| compound | space group | system | method | mean atomic volume [A^3/atom] |
|---|---|---|---|---|
| Bi2 Cs1 Pt2 Rb3 Sb2 | Cm, no. 8 | SL with (m, n) = (2, 2) | PET-OMat-S (machine-learned potential) | 39.7 |
| Ca4Mg3Cd | Im-3m | - | HSE06 | 30.9 |